Computed values

With r²SCAN, we obtain for LaAg2 (No. 191) a ρ of 7.944 g/cm3, a mean nearest-neighbour distance of 2.959 angstrom, a cell length a of 4.799 angstrom, a c of 3.717 angstrom and an average nearest-neighbor distance around La (CN = 14) of 3.391 angstrom.